DFT results

Within DD-RSH-CAM, Cu replacing In (Cu_In) in indium phosphide is found to have a distance between Cu and its nearest neighbor P in the -1 charge state of 2.41 Å, a Cu dopant offset from the lattice site at q = -1 of 0.03 Å, a distance between Cu and its nearest neighbor P in the -2 charge state of 2.35 Å and a Cu dopant offset from the lattice site at q = -2 of 0.03 Å.